First-principles data

The S(Ge)–Si(Ge) complex in Ge (at the measured lattice, charge +1, spin 1/2, about Cs symmetry, nucleus: Ge with 4 Ge at 2.44 to 2.45 Å, 3.92 Å from the atom with the most spin) was studied in PBEsol on HSE06 geometries (remark: the isotropic part lacks core polarization), where its isotropic ⁷³Ge hyperfine coupling a equals -13.3 MHz and its axial ⁷³Ge hyperfine coupling b (A∥ = a + 2b) equals -1.00 MHz.